Calculated properties

We ran DFT (PBE) on a neutral vacancy on the Ge sublattice (VGe) (site 4 of 4) in Ge$_{4}$SnC$_{3}$ in P3m1, #156 (cell size N$_{atoms}$ = 32) and found that its average outward movement of the atoms coordinating the defect site is 0.359 Å and its largest atomic shift in the host crystal is 0.495 Å.
We ran LAK on LuH$_{2}$ (lutetium dihydride) in I4/mmm, #139 (ε$_{biaxial}$ = -2%, strain plane (001)) and found that its density of states within about 0.4 eV of the Fermi energy is 0.171 states/eV per atom.
We ran DFT-LDA on Sb$_{2}$InGaSe$_{4}$Te$_{2}$ in Cm, #8 and found that its formation energy is -0.30 eV per atom.
When Sn2GeN4 in P21/m is calculated with HSE06+D3(BJ)-ATM, the calculated VBM–CBM gap is 1.89 eV.
When the Zr$_{4}$Hf$_{2}$C$_{3}$N$_{3}$ (1 0 0) surface in C2/m, #12 (film thickness 4.9 Å) is calculated with DFT (PBE), the WF is 3.29 eV.
We ran DFT (PBE) on a sheet of BiSb$_{3}$Se$_{2}$Te$_{4}$ and found that its ionization potential is 5.10 eV.
We ran DFT (PBE) on Bi$_{2}$O$_{2}$Te (bismuth oxytelluride) in I4/mmm, #139 and found that its density of states within about 0.4 eV of the Fermi energy is 0.078 states/eV per atom.
We ran DFT (PBEsol) on the (010) surface of CoMnP2 in Pmn21 (10.2 Å film) (remark: doubtful) and found that its surface energy per unit area is 3.07 J m-2.